r2SCAN+rVV10 run on CF₃CH₂OH/α-cristobalite SiO₂(101), single-silanol density 4.9 nm⁻², 0.61 intact molecules per nm² finished: deformation energy of the surface = 0.24 eV, deformation energy of the adsorbate = 0.03 eV, interaction energy of the deformed adsorbate and surface = -1.02 eV, nonlocal dispersion term of the adsorption energy = -0.15 eV